With rev-vdW-DF2, we obtain for the band of the O-H stretch of weakly hydrogen-bonded OH bonded to Si (one mode per cell) at the reacting site after the step O-HfI3* + H → O-HfI2* + HI (earlier: HfI4 binds at O-H and loses I as HI) on hydroxylated α-cristobalite SiO2(101) (single silanols, 4.9 OH/nm²) (1.6 nm² supercell) (remark: not checked against measurements; the product may have lower forms) an infrared intensity (per cell, field normal to the surface) of 160 km/mol.